Crystal	Space group	Case	Method	Remark	ω_max(Γ) [1/cm]
CdI2	-	isolated sheet	PBEsol	without LO-TO splitting	171
cubic Cs2CdPbI6	Fm-3m, cubic	-	PET-MAD-S 1.6 (machine-learned potential)	without LO-TO splitting	131